DFT results

Ba-doped rutile TiO2 with 1 Ba replacing Ti and 2 interstitial H per 8 formula units, lowest-energy config. found, zero-stress cell, s.g. Cm, ideal-rutile axes a ≤ b, monodomain, const. strain, 0 K | DFT (LDA) (remark: the same calculation in r2SCAN+rVV10 missed its lab check; the rutile cell is partly reconstructed; undoped rutile TiO2 comes out much too soft) | smallest principal static dielectric constant ε_s,min: 14.0 | middle eigenvalue of the static dielectric tensor: 31.0 | largest principal zero-frequency dielectric constant: 50.2
perovskite SrTiO3 supercell of 4 formula units with 1 Sr replaced by La and another 1 by Na, lowest arrangement found, stress-free, space group Amm2, pseudocubic axes a ≤ b ≤ c, single domain at 0 K and fixed strain | DFT (LDA) (remark: the same calculation in r2SCAN+rVV10 missed its lab check; a very soft mode makes the permittivity uncertain along one axis; functionals disagree over twofold along one direction; functionals disagree on how polar it is; the soft mode is very sensitive to the pseudopotentials; the cell is polar, so this may be a frozen ferroelectric's response; omits the quantum motion that keeps real SrTiO3 non-polar) | smallest principal static dielectric constant ε_s,min: 163 | middle eigenvalue of the static dielectric tensor: 325 | largest principal zero-frequency dielectric constant: 670
anatase-type TiO2 containing 1 oxygen vacancy and 2 Ti-site Dy for every 12 formula units, most stable configuration found, cell and ions fully relaxed, P1 symmetry, ideal anatase axes (a ≤ b), single-domain response at fixed strain, T = 0 K | DFT-PBEsol (remark: the same calculation in r2SCAN+rVV10 missed its lab check; the anatase cell is partly reconstructed; the cell is polar, so this may be a frozen ferroelectric's response) | smallest principal static dielectric constant ε_s,min: 24.8 | middle eigenvalue of the static dielectric tensor: 27.3 | largest principal zero-frequency dielectric constant: 38.6
RP-phase Sr4Ti3O10, (001) film clamped to the lattice of SrMoO3, space group Aea2, the ideal Ruddlesden-Popper cell's axes a ≤ b, single domain at 0 K and fixed strain | r²SCAN+rVV10 with PBEsol's Born charges and ε∞ (remark: this method missed its lab check; the cell is polar, so this may be a frozen ferroelectric's response; its symmetry isn't settled) | smallest principal static dielectric constant ε_s,min: 30.3 | middle eigenvalue of the static dielectric tensor: 81.2 | largest principal zero-frequency dielectric constant: 154
anatase TiO2 with 2 Y for Ti and 1 W for Ti in 8 formula units, lowest arrangement found, stress-free, space group P1, the ideal anatase cell's axes a ≤ b, single domain at 0 K and fixed strain | r²SCAN+rVV10 with PBEsol's Born charges and ε∞ (remark: this method missed its lab check; the anatase cell is partly reconstructed; functionals disagree over twofold along one direction) | smallest principal static dielectric constant ε_s,min: 15.9 | middle eigenvalue of the static dielectric tensor: 30.9 | largest principal zero-frequency dielectric constant: 39.3
CaTiO3 (perovskite, 8 f.u. cell, 3 Zr in place of Ti), single stress-free SQS, space group P1, pseudocubic axes a ≤ b ≤ c, single-domain response at 0 K and constant strain | DFT (LDA) (remark: the same calculation in r2SCAN+rVV10 missed its lab check; the cell is polar, so this may be a frozen ferroelectric's response; r2SCAN+rVV10 overestimates undoped CaTiO3's permittivity) | smallest principal static dielectric constant ε_s,min: 47.2 | middle eigenvalue of the static dielectric tensor: 79.8 | largest principal zero-frequency dielectric constant: 102
(Al, F) co-doped rutile TiO2 with 1 Al replacing Ti and 1 F replacing O in 8 formula units, (110)-oriented film constrained to the RuO2 lattice, most stable arrangement tested, Cm phase, ideal rutile frame with a ≤ b, single-domain state at fixed strain and 0 K | DFT-PBEsol (remark: the same calculation in r2SCAN+rVV10 missed its lab check; the cell is polar, so this may be a frozen ferroelectric's response; undoped rutile TiO2 comes out much too soft) | smallest principal static dielectric constant ε_s,min: 67.9 | middle eigenvalue of the static dielectric tensor: 79.9 | largest principal zero-frequency dielectric constant: 187
perovskite SrTiO3 with 1 Zn for Ti and 2 Nb for Ti in 4 formula units, lowest arrangement found, stress-free, space group P1, pseudocubic axes a ≤ b ≤ c, single domain at 0 K and fixed strain | DFT-PBEsol (remark: the same calculation in r2SCAN+rVV10 missed its lab check; the cell is polar, so this may be a frozen ferroelectric's response; omits the quantum motion that keeps real SrTiO3 non-polar) | smallest principal static dielectric constant ε_s,min: 48.7 | middle eigenvalue of the static dielectric tensor: 68.9 | largest principal zero-frequency dielectric constant: 146
B1 MgO with 1 substitutional Be on the Mg sublattice per 16-formula-unit supercell, (001) film clamped to the lattice of VN, space group Cm, pseudocubic axes a ≤ b, single domain at 0 K and fixed strain | DFT (LDA) (remark: the same calculation in r2SCAN+rVV10 missed its lab check; r2SCAN+rVV10 misses the rise in permittivity seen in real (Be,Mg)O films) | smallest principal static dielectric constant ε_s,min: 9.86 | middle eigenvalue of the static dielectric tensor: 10.9 | largest principal zero-frequency dielectric constant: 13.0
SrZrO3 (perovskite, 8 f.u. cell, 2 Ba in place of Sr), monodomain at 0 K and constant strain, one unstressed quasi-random configuration, SG P21/m, pseudocubic lattice parameters a ≤ b ≤ c | DFT-PBEsol (remark: the same calculation in r2SCAN+rVV10 missed its lab check) | smallest principal static dielectric constant ε_s,min: 36.0 | middle eigenvalue of the static dielectric tensor: 42.8 | largest principal zero-frequency dielectric constant: 45.4
SrTiO3 (perovskite, 8 f.u. cell, 4 Zr in place of Ti), one quasi-random cell, stress-free, space group Cc, pseudocubic axes a ≤ b ≤ c, single domain at 0 K and fixed strain | DFT-PBEsol (remark: the same calculation in r2SCAN+rVV10 missed its lab check; the cell is polar, so this may be a frozen ferroelectric's response; omits the quantum motion that keeps real SrTiO3 non-polar) | smallest principal static dielectric constant ε_s,min: 50.6 | middle eigenvalue of the static dielectric tensor: 57.9 | largest principal zero-frequency dielectric constant: 86.3
oxygen-deficient Lu-doped rutile TiO2 (2 Ti-site Lu and 1 O vacancy in 16 f.u.), minimum-energy configuration among those tried, relaxed to σ = 0, SG P1, ideal rutile axes a ≤ b, one domain, 0 K, constant strain | DFT (LDA) (remark: the same calculation in r2SCAN+rVV10 missed its lab check; the rutile cell can't hold a distortion that may lower it; a very soft mode makes the permittivity uncertain along one axis; the cell is polar, so this may be a frozen ferroelectric's response; undoped rutile TiO2 comes out much too soft) | smallest principal static dielectric constant ε_s,min: 37.1 | middle eigenvalue of the static dielectric tensor: 86.3 | largest principal zero-frequency dielectric constant: 243
Al-doped rutile TiO2 with 2 Al replacing Ti and 2 interstitial Li per 8 formula units, minimum-energy configuration among those tried, relaxed to σ = 0, SG C2, ideal rutile axes a ≤ b, one domain, 0 K, constant strain | r²SCAN+rVV10 with PBEsol's Born charges and ε∞ (remark: this method missed its lab check; undoped rutile TiO2 comes out much too soft) | smallest principal static dielectric constant ε_s,min: 22.0 | middle eigenvalue of the static dielectric tensor: 37.5 | largest principal zero-frequency dielectric constant: 53.8
rutile TiO2 with 1 Zr for Ti in 8 formula units, (001) film at 0% biaxial strain, space group C2/m, the ideal rutile cell's axes a ≤ b, single domain at 0 K and fixed strain | DFT (LDA) (remark: the same calculation in r2SCAN+rVV10 missed its lab check; undoped rutile TiO2 comes out much too soft) | smallest principal static dielectric constant ε_s,min: 134 | middle eigenvalue of the static dielectric tensor: 154 | largest principal zero-frequency dielectric constant: 242
RP-phase Ca3Ti2O7, (001) film at -2% biaxial strain, space group Cmc21, the ideal Ruddlesden-Popper cell's axes a ≤ b, single domain at 0 K and fixed strain | DFT (LDA) (remark: the same calculation in r2SCAN+rVV10 missed its lab check; the cell is polar, so this may be a frozen ferroelectric's response) | smallest principal static dielectric constant ε_s,min: 27.9 | middle eigenvalue of the static dielectric tensor: 64.9 | largest principal zero-frequency dielectric constant: 66.8
oxygen-deficient Sc-doped rutile TiO2 (2 Ti-site Sc and 1 O vacancy in 8 f.u.), lowest-energy config. found, (101) film strained to match RuO2, s.g. P1, ideal rutile axes, monodomain, 0 K, const. strain | DFT-PBEsol (remark: the same calculation in r2SCAN+rVV10 missed its lab check; undoped rutile TiO2 comes out much too soft) | smallest principal static dielectric constant ε_s,min: 22.3 | middle eigenvalue of the static dielectric tensor: 40.4 | largest principal zero-frequency dielectric constant: 51.8
perovskite SrTiO3 with 2 La for Sr and 2 Al for Ti in 8 formula units, one quasi-random cell, stress-free, space group Amm2, pseudocubic axes a ≤ b ≤ c, single domain at 0 K and fixed strain | DFT (LDA) (remark: the same calculation in r2SCAN+rVV10 missed its lab check; functionals disagree on whether it's polar; omits the quantum motion that keeps real SrTiO3 non-polar) | smallest principal static dielectric constant ε_s,min: 73.3 | middle eigenvalue of the static dielectric tensor: 105 | largest principal zero-frequency dielectric constant: 186
Ca-doped rutile TiO2 with 1 Ca replacing Ti and 2 interstitial H per 8 formula units, lowest-energy config. found, zero-stress cell, s.g. Cm, ideal-rutile axes a ≤ b, monodomain, const. strain, 0 K | DFT (LDA) (remark: the same calculation in r2SCAN+rVV10 missed its lab check; undoped rutile TiO2 comes out much too soft) | smallest principal static dielectric constant ε_s,min: 29.8 | middle eigenvalue of the static dielectric tensor: 48.2 | largest principal zero-frequency dielectric constant: 93.0
perovskite SrZrO3, (110) film at -2% biaxial strain, space group Pnma, pseudocubic axes a ≤ b, single domain at 0 K and fixed strain | r²SCAN+rVV10 with PBEsol's Born charges and ε∞ (remark: not checked against measurements) | smallest principal static dielectric constant ε_s,min: 26.1 | middle eigenvalue of the static dielectric tensor: 27.9 | largest principal zero-frequency dielectric constant: 34.2
SrTiO3 (perovskite, 4 f.u. cell, 1 Ba in place of Sr), (111) film at -2% biaxial strain, space group Pm, pseudocubic axes a ≤ b ≤ c, single domain at 0 K and fixed strain | DFT (LDA) (remark: the same calculation in r2SCAN+rVV10 missed its lab check; functionals disagree on how polar it is; for one orientation of the dopants; the cell is polar, so this may be a frozen ferroelectric's response; omits the quantum motion that keeps real SrTiO3 non-polar) | smallest principal static dielectric constant ε_s,min: 214 | middle eigenvalue of the static dielectric tensor: 238 | largest principal zero-frequency dielectric constant: 401
perovskite (CaTiO3)_8 containing 1 Ca-site Y and 1 Ti-site Al, single stress-free SQS, space group P1, pseudocubic axes a ≤ b ≤ c, single-domain response at 0 K and constant strain | DFT (LDA) (remark: the same calculation in r2SCAN+rVV10 missed its lab check; the cell is polar, so this may be a frozen ferroelectric's response; r2SCAN+rVV10 overestimates undoped CaTiO3's permittivity) | smallest principal static dielectric constant ε_s,min: 82.8 | middle eigenvalue of the static dielectric tensor: 95.0 | largest principal zero-frequency dielectric constant: 110
SrTiO3 (perovskite, 8 f.u. cell, 3 Sn in place of Ti), single stress-free SQS, space group P1, pseudocubic axes a ≤ b ≤ c, single-domain response at 0 K and constant strain | DFT (LDA) (remark: the same calculation in r2SCAN+rVV10 missed its lab check; a very soft mode makes the permittivity uncertain along one axis; functionals disagree over twofold along one direction; functionals disagree on how polar it is; the cell is polar, so this may be a frozen ferroelectric's response; omits the quantum motion that keeps real SrTiO3 non-polar) | smallest principal static dielectric constant ε_s,min: 83.4 | middle eigenvalue of the static dielectric tensor: 209 | largest principal zero-frequency dielectric constant: 248
rutile-type TiO2, (111) film clamped to the lattice of WO2, space group C2/c, the ideal rutile cell's axes a ≤ b, single domain at 0 K and fixed strain | r²SCAN+rVV10 with PBEsol's Born charges and ε∞ (remark: this method missed its lab check; undoped rutile TiO2 comes out much too soft) | smallest principal static dielectric constant ε_s,min: 44.4 | middle eigenvalue of the static dielectric tensor: 85.1 | largest principal zero-frequency dielectric constant: 141
B1 MgO with 4 substitutional Be on the Mg sublattice per 16-formula-unit supercell, one quasi-random cell, (111) film clamped to the lattice of TiN, space group P1, pseudocubic axes a ≤ b ≤ c, single domain at 0 K and fixed strain | DFT (LDA) (remark: the same calculation in r2SCAN+rVV10 missed its lab check; for one orientation of the dopants; r2SCAN+rVV10 misses the rise in permittivity seen in real (Be,Mg)O films) | smallest principal static dielectric constant ε_s,min: 9.02 | middle eigenvalue of the static dielectric tensor: 9.34 | largest principal zero-frequency dielectric constant: 11.6